{"compound": "Pt5ZnTe", "space_group": "P4/mmm", "method": "r²SCAN", "electric field gradient Vzz at Te [×10²¹ V/m²]": 2.88}
{"compound": "ordered CuIn0.5Ga0.5Te2", "space_group": "I-4", "method": "r2SCAN+rVV10 and r2SCAN", "polaron-renormalized hole effective mass [m₀]": 0.45}